{"compound": "α-cristobalite SiO2(101) with a single-silanol density of 4.9 nm⁻²", "system": "reaction O-Al(OiPr)2* + H2O → O-Al(OH)(OiPr)* + iPrOH (co-reactant's ligand exchange; following O-H* + Al(OiPr)3 → O-Al(OiPr)2* + iPrOH; the grafted Al is bonded to one O and one OH of the surface), 1.63 nm² surface cell", "method": "r2SCAN+rVV10", "remark": "charges from the smooth valence density", "Bader partial charge q of the Al reaction center in the transition state [e]": 2.48}